At the PBE level, PbSiGe2 in P3m1 (+3% (0001) biaxial strain, out-of-plane dimension fixed) shows an average DOS within approximately ±0.2 eV of the Fermi level of 0.170 states/eV per atom.
At the LDA level, PtGeSb2Te5 in P3m1 (biaxially strained by +0.75% in the (0001) plane) shows an average DOS within approximately ±0.2 eV of the Fermi level of 0.677 states/eV per atom.
At the PBEsol level, In3Cu3Ag4 in Amm2 (external pressure of 5 GPa) shows an average DOS within approximately ±0.2 eV of the Fermi level of 0.276 states/eV per atom.
According to r2SCAN, NbHfSr2O6 in I4/m (biaxially strained by -2.25% in the (100) plane) has an average DOS within approximately ±0.2 eV of the Fermi level of 0.242 states/eV per atom, a ΔE vs. the undeformed cell of 15.29 meV per atom and an average in-plane normal stress (+ tensile, − compressive) of -8.255 GPa.
At the LDA (VWN) level, rutile-type tungsten dioxide (remark: doubtful) shows an average DOS within approximately ±0.2 eV of the Fermi level of 0.247 states/eV per atom.
At the rev-vdW-DF2 level, PtWS4 in P-6m2 shows an average DOS within approximately ±0.2 eV of the Fermi level of 0.513 states/eV per atom.
At the PBE level, CuPtNb2 in P4/mmm (constrained to the Zr2PtCu lattice) shows an average DOS within approximately ±0.2 eV of the Fermi level of 1.294 states/eV per atom and a ⟨vF⟩ of 2.556 10⁵ m/s.
At the r2SCAN level, a two-dimensional (2D) nanosheet of TaHfS2Te2 shows an average DOS within approximately ±0.2 eV of the Fermi level of 0.465 states/eV per atom.